Relaxed structures from a DFT study of Ag on Nb's site at the 1/2⟨111⟩ 71° mixed dislocation in Nb (Im-3m)

They can include metastable forms and reference structures, such as a clean host or a free molecule. Learned potentials proposed many of the starting structures, and made any amorphous part.

The defect in the dipole's cell (AgNb413), relaxed in PBEsol with the first 231 atoms held:
414
Lattice="30.7444 0 -0.4724 1.2565 27.8429 0.4441 0 0 8.5031" pbc="T T T"
Nb 22.261 0.869 -0.158
Nb 30.172 14.878 -0.201
Nb 30.589 0.987 -0.059
Nb 26.394 3.085 -0.128
Nb 18.149 3.307 -0.14
Nb 22.319 5.407 -0.131
Nb 30.457 5.461 -0.126
Nb 26.357 7.661 -0.135
Nb 18.396 7.866 -0.108
Nb 22.403 10.064 -0.128
Nb 30.254 10.107 -0.138
Nb 26.313 12.347 -0.138
Nb 18.601 12.674 -0.056
Nb 22.437 14.836 -0.087
Nb 10.872 8.431 0.123
Nb 23.456 24.223 0.204
Nb 19.292 26.697 0.184
Nb 3.557 7.941 0.307
Nb 3.998 3.44 0.402
Nb 8.165 5.905 0.442
Nb 27.678 26.411 0.353
Nb 27.799 21.94 0.467
Nb 16.674 1.158 0.729
Nb 12.51 3.631 0.707
Nb 28.869 17.155 0.727
Nb 25.028 0.812 0.815
Nb 20.915 3.177 0.809
Nb 29.146 3.159 0.826
Nb 25.023 5.361 0.81
Nb 16.885 5.607 0.83
Nb 29.027 7.71 0.813
Nb 21.031 7.76 0.818
Nb 25.02 9.994 0.808
Nb 28.905 12.417 0.795
Nb 21.147 12.513 0.847
Nb 25.007 14.714 0.813
Nb 25.105 19.421 0.789
Nb 17.26 10.335 0.872
Nb 21.224 17.34 0.932
Nb 13.279 8.176 0.956
Nb 21.863 22.118 1.044
Nb 6.088 8.137 1.176
Nb 22.105 26.534 1.169
Nb 2.453 5.571 1.292
Nb 2.082 10.26 1.252
Nb 26.288 24.153 1.263
Nb 6.842 3.615 1.421
Nb 30.477 26.536 1.359
Nb 19.48 0.996 1.702
Nb 15.344 3.463 1.724
Nb 11.181 5.919 1.677
Nb 27.601 14.728 1.735
Nb 27.798 0.863 1.791
Nb 23.657 3.092 1.754
Nb 27.733 5.382 1.756
Nb 19.61 5.498 1.765
Nb 23.688 7.681 1.753
Nb 15.797 7.991 1.822
Nb 27.645 10.01 1.756
Nb 19.812 10.186 1.781
Nb 23.72 12.387 1.764
Nb 23.726 17.131 1.813
Nb 27.474 19.428 1.751
Nb 19.9 15.005 1.861
Nb 8.502 8.416 1.996
Nb 20.622 24.391 2.023
Nb 24.782 21.933 2.066
Nb 0.938 7.81 2.226
Nb 0.727 12.575 2.179
Nb 24.898 26.41 2.17
Nb 1.182 3.284 2.259
Nb 5.244 5.707 2.257
Nb 29.123 24.231 2.323
Nb 9.678 3.696 2.482
Nb 30.171 14.878 2.633
Nb 22.261 0.869 2.677
Nb 26.394 3.085 2.706
Nb 18.149 3.307 2.694
Nb 22.319 5.407 2.704
Nb 30.457 5.461 2.708
Nb 14.103 5.736 2.703
Nb 26.357 7.661 2.7
Nb 18.396 7.866 2.727
Nb 22.403 10.064 2.706
Nb 30.254 10.107 2.697
Nb 26.313 12.347 2.697
Nb 22.437 14.836 2.748
Nb 26.298 17.023 2.688
Nb 30.589 0.987 2.775
Nb 18.601 12.674 2.778
Nb 22.696 19.679 2.793
Nb 10.872 8.432 2.958
Nb 23.456 24.222 3.039
Nb 19.292 26.697 3.019
Nb 3.557 7.941 3.141
Nb 3.998 3.44 3.236
Nb 27.678 26.411 3.187
Nb 8.165 5.905 3.276
Nb 27.799 21.941 3.302
Nb 12.509 3.631 3.541
Nb 25.028 0.812 3.649
Nb 16.674 1.158 3.563
Nb 20.915 3.177 3.643
Nb 25.023 5.361 3.644
Nb 29.027 7.71 3.647
Nb 25.02 9.994 3.643
Nb 28.905 12.417 3.629
Nb 25.007 14.714 3.648
Nb 28.869 17.155 3.561
Nb 25.105 19.421 3.623
Nb 29.146 3.159 3.66
Nb 16.885 5.607 3.665
Nb 21.031 7.76 3.652
Nb 17.26 10.335 3.706
Nb 21.147 12.513 3.681
Nb 13.28 8.177 3.79
Nb 21.224 17.34 3.766
Nb 21.863 22.118 3.878
Nb 6.088 8.137 4.011
Nb 22.105 26.534 4.003
Nb 2.453 5.571 4.126
Nb 2.081 10.26 4.086
Nb 26.288 24.153 4.098
Nb 30.477 26.536 4.193
Nb 6.842 3.615 4.256
Nb 19.48 0.996 4.537
Nb 11.181 5.919 4.512
Nb 27.798 0.863 4.625
Nb 23.656 3.092 4.588
Nb 15.344 3.463 4.558
Nb 27.733 5.382 4.591
Nb 19.61 5.498 4.599
Nb 23.688 7.681 4.587
Nb 27.644 10.01 4.591
Nb 19.812 10.186 4.616
Nb 23.72 12.387 4.599
Nb 27.601 14.728 4.57
Nb 23.726 17.131 4.647
Nb 27.474 19.429 4.585
Nb 15.797 7.991 4.657
Nb 19.9 15.005 4.695
Nb 8.502 8.416 4.83
Nb 24.783 21.933 4.901
Nb 20.622 24.391 4.857
Nb 0.727 12.575 5.013
Nb 24.898 26.41 5.004
Nb 1.182 3.284 5.094
Nb 5.244 5.707 5.091
Nb 0.938 7.81 5.06
Nb 29.124 24.231 5.158
Nb 9.678 3.696 5.316
Nb 22.261 0.869 5.511
Nb 26.393 3.085 5.54
Nb 18.149 3.307 5.528
Nb 22.319 5.407 5.538
Nb 30.457 5.461 5.543
Nb 14.103 5.736 5.537
Nb 26.357 7.661 5.534
Nb 22.403 10.064 5.54
Nb 30.254 10.107 5.531
Nb 26.313 12.347 5.531
Nb 30.171 14.878 5.467
Nb 26.298 17.023 5.523
Nb 30.589 0.987 5.609
Nb 18.396 7.866 5.561
Nb 18.601 12.674 5.613
Nb 22.437 14.836 5.582
Nb 22.696 19.679 5.628
Nb 10.872 8.432 5.792
Nb 23.456 24.222 5.873
Nb 19.292 26.697 5.853
Nb 3.557 7.941 5.976
Nb 27.678 26.411 6.021
Nb 3.998 3.44 6.071
Nb 8.165 5.905 6.11
Nb 27.799 21.941 6.136
Nb 16.674 1.158 6.397
Nb 12.51 3.63 6.376
Nb 28.869 17.155 6.396
Nb 25.028 0.812 6.483
Nb 20.914 3.177 6.478
Nb 29.146 3.159 6.495
Nb 25.023 5.361 6.478
Nb 16.885 5.607 6.499
Nb 29.027 7.71 6.481
Nb 21.031 7.76 6.487
Nb 25.02 9.994 6.477
Nb 17.26 10.335 6.54
Nb 28.905 12.417 6.463
Nb 21.147 12.513 6.516
Nb 25.007 14.714 6.482
Nb 25.105 19.422 6.458
Nb 13.28 8.177 6.625
Nb 21.224 17.34 6.6
Nb 21.863 22.118 6.712
Nb 6.088 8.137 6.845
Nb 22.105 26.534 6.838
Nb 2.082 10.26 6.921
Nb 26.288 24.153 6.932
Nb 2.453 5.571 6.96
Nb 30.477 26.536 7.027
Nb 6.842 3.615 7.09
Nb 11.181 5.919 7.346
Nb 19.48 0.996 7.371
Nb 23.656 3.092 7.422
Nb 15.344 3.463 7.393
Nb 27.733 5.382 7.425
Nb 19.61 5.498 7.433
Nb 23.687 7.681 7.422
Nb 27.644 10.01 7.425
Nb 19.812 10.186 7.45
Nb 23.72 12.387 7.433
Nb 27.601 14.728 7.404
Nb 27.474 19.429 7.42
Nb 27.798 0.863 7.459
Nb 15.797 7.991 7.491
Nb 19.9 15.005 7.529
Nb 23.726 17.131 7.482
Nb 8.502 8.416 7.665
Nb 24.782 21.933 7.735
Nb 20.622 24.391 7.691
Nb 0.727 12.575 7.847
Nb 24.898 26.41 7.838
Nb 1.182 3.284 7.928
Nb 5.244 5.707 7.926
Nb 0.938 7.81 7.894
Nb 29.124 24.231 7.992
Nb 9.678 3.696 8.15
Nb 14.103 5.736 8.371
Nb 26.298 17.023 8.357
Nb 22.696 19.679 8.462
Nb 14.752 10.514 -0.018
Nb 18.717 17.52 0.042
Nb 10.964 13.14 0.099
Nb 14.827 15.346 0.063
Nb 19.082 22.247 0.084
Nb 7.106 10.69 0.186
Nb 3.263 12.769 0.234
Nb 8.29 1.435 0.56
Nb 13.538 13.02 1
Nb 17.372 15.18 0.969
Nb 13.562 17.795 1.046
Nb 17.573 19.987 1.021
Nb 9.612 20.181 1.028
Nb 5.523 22.375 1.044
Nb 1.226 24.403 0.982
Nb 9.571 24.747 1.048
Nb 5.381 26.854 0.973
Nb 9.676 10.829 1.058
Nb 5.803 12.968 1.113
Nb 1.966 15.077 1.15
Nb 9.661 15.513 1.056
Nb 5.728 17.74 1.056
Nb 1.672 19.905 1.079
Nb 13.638 22.437 1.05
Nb 17.814 24.547 1.053
Nb 13.702 26.982 1.071
Nb 2.666 1.145 1.395
Nb 30.725 22.14 1.488
Nb 11.069 1.442 1.576
Nb 31.37 17.389 1.604
Nb 12.248 10.723 1.935
Nb 16.075 12.85 1.888
Nb 20.174 19.864 1.925
Nb 8.372 13.121 2.012
Nb 4.503 15.271 2.039
Nb 12.264 15.447 1.974
Nb 16.162 17.669 1.967
Nb 8.332 17.843 1.998
Nb 4.269 20.028 1.985
Nb 12.269 20.165 2.003
Nb 8.245 22.447 2.002
Nb 16.354 22.354 1.983
Nb 4.046 24.559 1.96
Nb 12.32 24.773 1.984
Nb 16.486 26.859 2.044
Nb 8.17 26.98 1.957
Nb 4.602 10.457 2.142
Nb 5.49 1.308 2.388
Nb 13.861 1.32 2.575
Nb 29.884 19.709 2.569
Nb 14.751 10.515 2.815
Nb 2.559 26.696 2.823
Nb 10.965 13.138 2.934
Nb 14.83 15.343 2.901
Nb 18.714 17.519 2.876
Nb 10.971 17.82 2.924
Nb 6.903 20.129 2.918
Nb 14.925 20.09 2.933
Nb 19.081 22.247 2.917
Nb 2.776 22.274 2.929
Nb 10.969 22.522 2.919
Nb 6.832 24.672 2.923
Nb 15.05 24.675 2.937
Nb 10.937 27.038 2.932
Nb 7.107 10.689 3.02
Nb 7.073 15.438 2.956
Nb 3.145 17.583 2.965
Nb 3.263 12.77 3.067
Nb 8.288 1.435 3.394
Nb 13.538 13.019 3.838
Nb 17.373 15.18 3.804
Nb 17.576 19.988 3.849
Nb 1.226 24.404 3.817
Nb 5.378 26.859 3.801
Nb 9.676 10.827 3.894
Nb 5.802 12.967 3.944
Nb 9.659 15.504 3.885
Nb 5.725 17.737 3.885
Nb 13.563 17.787 3.874
Nb 1.671 19.905 3.918
Ag 9.616 20.177 3.879
Nb 5.521 22.375 3.872
Nb 13.642 22.437 3.878
Nb 17.816 24.547 3.888
Nb 9.573 24.75 3.875
Nb 13.703 26.984 3.91
Nb 1.965 15.075 3.984
Nb 2.664 1.147 4.232
Nb 30.726 22.139 4.323
Nb 11.068 1.44 4.411
Nb 31.373 17.389 4.438
Nb 16.075 12.851 4.722
Nb 12.247 10.722 4.768
Nb 8.374 13.12 4.845
Nb 12.247 15.474 4.814
Nb 16.163 17.668 4.801
Nb 8.31 17.801 4.837
Nb 20.178 19.863 4.762
Nb 4.305 20.031 4.824
Nb 12.325 20.164 4.844
Nb 16.355 22.356 4.815
Nb 8.213 22.496 4.844
Nb 4.044 24.56 4.795
Nb 12.3 24.742 4.826
Nb 8.169 26.984 4.791
Nb 4.498 15.27 4.872
Nb 16.484 26.857 4.879
Nb 4.601 10.456 4.977
Nb 5.489 1.31 5.223
Nb 13.86 1.318 5.412
Nb 29.886 19.708 5.406
Nb 14.751 10.516 5.651
Nb 14.825 15.342 5.735
Nb 18.717 17.519 5.71
Nb 2.557 26.698 5.657
Nb 10.967 13.138 5.768
Nb 7.057 15.411 5.795
Nb 3.146 17.584 5.799
Nb 10.946 17.86 5.764
Nb 6.957 20.129 5.758
Nb 14.96 20.088 5.772
Nb 19.083 22.247 5.751
Nb 2.776 22.272 5.762
Nb 10.937 22.471 5.76
Nb 6.812 24.702 5.764
Nb 15.049 24.674 5.772
Nb 10.936 27.034 5.766
Nb 7.106 10.689 5.854
Nb 3.263 12.769 5.901
Nb 8.287 1.435 6.228
Nb 17.373 15.182 6.639
Nb 5.379 26.857 6.64
Nb 9.676 10.829 6.729
Nb 13.538 13.019 6.669
Nb 9.658 15.512 6.713
Nb 5.724 17.745 6.713
Nb 13.56 17.791 6.703
Nb 1.673 19.903 6.745
Nb 17.573 19.988 6.688
Nb 9.615 20.178 6.732
Nb 5.524 22.377 6.701
Nb 13.637 22.436 6.706
Nb 1.228 24.405 6.651
Nb 17.815 24.545 6.723
Nb 9.575 24.747 6.703
Nb 13.7 26.979 6.737
Nb 5.803 12.969 6.781
Nb 1.966 15.075 6.82
Nb 2.662 1.149 7.066
Nb 11.069 1.442 7.244
Nb 30.725 22.14 7.156
Nb 31.371 17.39 7.272
Nb 12.248 10.723 7.603
Nb 16.075 12.85 7.555
Nb 16.161 17.666 7.637
Nb 20.178 19.864 7.595
Nb 4.042 24.558 7.631
Nb 8.172 26.981 7.629
Nb 8.375 13.123 7.681
Nb 4.501 15.274 7.71
Nb 12.257 15.459 7.657
Nb 8.331 17.842 7.666
Nb 4.281 20.032 7.668
Nb 12.273 20.164 7.669
Nb 16.352 22.357 7.654
Nb 8.241 22.451 7.667
Nb 12.312 24.764 7.668
Nb 16.484 26.858 7.712
Nb 4.601 10.455 7.811
Nb 5.488 1.311 8.058
Nb 13.863 1.321 8.245
Nb 29.883 19.709 8.24
Nb 2.558 26.697 8.493
Nb 7.064 15.423 8.615
Nb 3.147 17.582 8.631
Nb 10.948 17.86 8.599
Nb 6.953 20.13 8.596
Nb 14.946 20.091 8.592
Nb 2.777 22.275 8.594
Nb 10.941 22.476 8.597
Nb 6.819 24.692 8.583
Nb 15.05 24.672 8.604
Nb 10.933 27.035 8.598
